DFT results

AlB2-type BaGa2 (P6/mmm)
functional: PBEsol
B0: 41 GPa

tetragonal Ti₂Nb₃Ni₅ (No. 123)
functional: HSE06
formation enthalpy: -0.16 eV atom⁻¹

tetragonal BaLi₂GeS₄ (No. 121)
functional: r2SCAN
atomic volume: 22.5 Å^3/atom

rhombohedral Mg₂Mn₂S₃Se (No. 160)
functional: rSCAN
remark: not the ground state
maximum site-projected spin moment: 4.441 μB

tetragonal V₅Ru₂Fe (No. 139), uniaxial strain ∥ [001]: +2%
functional: mBEEF
average DOS within approximately ±0.2 eV of the Fermi level: 0.721 states/eV per atom

orthorhombic Pb₂ZnS₂Se (No. 36)
functional: PBEsol
calculated minimum direct band gap: 1.227 eV

monoclinic Co₂Pd₃Pt₄ (No. 12)
functional: EAM (force field)
isotropic shear modulus μ (Hill approximation): 71.58 GPa
isotropic Young's modulus in the Voigt–Reuss–Hill (VRH) scheme: 196.9 GPa
Poisson's ratio (Voigt–Reuss–Hill average): 0.376
longitudinal acoustic velocity (polycrystalline average): 4.723 km s⁻¹
vt (polycrystal): 2.109 km s⁻¹
Debye temperature from elastic constants: 294.2 K

VMo2PtTe8 (P2/m)
functional: rev-vdW-DF2
average DOS within approximately ±0.4 eV of the Fermi level: 0.653 states/eV per atom
spin polarisation near the Fermi level: 17.89 %
maximum site-projected spin moment: 1.519 μB

Sc2In2P3F3 (C2)
functional: r2SCAN
formation enthalpy: -1.89 eV atom⁻¹

orthorhombic MnFe₂Ge₃ (No. 65)
functional: PBEsol
average DOS within approximately ±0.2 eV of the Fermi level: 0.632 states/eV per atom
spin polarisation near the Fermi level: -49.88 %
isotropic shear modulus μ (Hill approximation): 88.93 GPa
isotropic Young's modulus in the Voigt–Reuss–Hill (VRH) scheme: 226.0 GPa
maximum site-projected spin moment: 1.858 μB
Poisson's ratio (Voigt–Reuss–Hill average): 0.271

monoclinic CuAg₅Sn₂ (No. 6), uniaxial strain ∥ [001]: -0.5%
functional: LDA
average DOS within approximately ±0.2 eV of the Fermi level: 0.273 states/eV per atom

tetragonal FeCo₂Pt (No. 123)
functional: EAM (force field)
remark: without LO-TO splitting
top zone-centre optical mode: 274 cm⁻¹